Formula, Symmetry, Method, Remark, mh* (harmonic average over directions) [m0]
Kr, Fm-3m, rVV10, doubtful, 1.620